DFT results

At the HSE03 level, Ge1 Hf5 N8 (space group Pm) shows a computed minimum vertical band gap of 2.188 eV.
At the GLLB-SC level, Bi2 O2 Se1 (space group I4/mmm) (ε_biax = +3.6% in the (110) plane, all other strains zero) shows a computed minimum vertical band gap of 2.085 eV.